{"compound": "Ir₂LaSiSn", "space_group": "P4/nmm", "method": "r2SCAN meta-GGA", "modulus of rigidity (G) [GPa]": 65, "E [GPa]": 171}
{"compound": "CoKO₂", "space_group": "I-42d", "method": "GGA-PBE", "site magnetic moment (max.) [Bohr magnetons]": 2.06, "volume magnetization μ_0M [T]": 0.00, "abs((N_↑ − N_↓)/(N_↑ + N_↓)) at E_F [%]": 0.0, "lowest energy among non-FM spin configurations, referenced to FM [meV per magnetic atom]": -277}
{"compound": "BaSe₃", "space_group": "P-42₁m", "method": "r²SCAN+rVV10", "D_calc [g/cm3]": 5.52, "energy relative to competing phases [meV/atom]": -43, "energy of cohesion [eV per atom]": 3.85, "experimental value": "density 5.52 g/cm³ (BaS3 type, X-ray powder diffraction)"}
{"compound": "Os₂Th", "space_group": "Fd-3m", "method": "r2SCAN meta-GGA", "magnetic moment per atom [μ_B/atom]": 0.00}